Simulation summary

CuTe, sheet, +1% biaxial strain in its plane / PBEsol / density of states within about 0.2 eV of the Fermi energy: 0.330 states/eV per atom